HSE06 predicts that the tungsten-tin pair (W_{Hf}–Sn_{Hf}) in monoclinic hafnium(IV) oxide [P2_1/c] (charge -1, spin 1/2, about C1 symmetry, nucleus: O with 3 Hf at 2.09 to 2.20 Å and 1 Sn at 2.39 Å, 4.11 Å from the atom with the most spin) (remark: this charge is never the stable one; may be spin-contaminated) has a principal ¹⁷O hyperfine value (smallest in size) of 50.6 MHz, a principal ¹⁷O hyperfine value (middle in size) of 50.9 MHz, a principal ¹⁷O hyperfine value (largest in size) of 67.2 MHz and a core-polarization part of the isotropic ¹⁷O hyperfine coupling of -3.50 MHz.
HSE06 predicts that La on Zr's site next to La on Zr's site in monoclinic ZrO2 [P21/c] (charge -1, spin 1/2, about C1 symmetry, nucleus: O with 2 Zr at 2.09 to 2.15 Å and 2 La at 2.39 to 2.40 Å, 2.52 Å from the atom with the most spin) (remark: this charge is never the stable one) has a principal ¹⁷O hyperfine value (smallest in size) of 1.69 MHz, a principal ¹⁷O hyperfine value (middle in size) of 1.84 MHz, a principal ¹⁷O hyperfine value (largest in size) of -24.8 MHz and a core-polarization part of the isotropic ¹⁷O hyperfine coupling of 7.29 MHz.